First-principles data

α-quartz silicon dioxide, pair made of a N atom occupying an O lattice site and an O-site vacancy
functional: HSE06 hybrid DFT
remark: shallow levels aren't counted
min. stable charge state: -1 e

rhombohedral LaAlO3 (space group R-3c), N on O's site next to Si on Al's site
functional: HSE06 hybrid DFT
remark: shallow levels aren't counted
min. stable charge state: 0 e